Formula, System, Theory, Remark, Nearest-neighbor F-Al distance (shortest) [angstrom], Dilation normal to the GB plane relative to the clean GB [angstrom]
interstitial F at the Σ5 (310)[001] symmetric tilt grain boundary in θ-CuAl2, 1.1 solute atoms/nm², r2SCAN, may include another fault beside the boundary, 1.76, 0.04